crystal  symmetry  method  formation energy per atom [eV per atom]
intermetallic WFe2  No. 227  r²SCAN+rVV10  0.2
calcium zinc silicide CaZnSi2  No. 166  r²SCAN-L  -0.1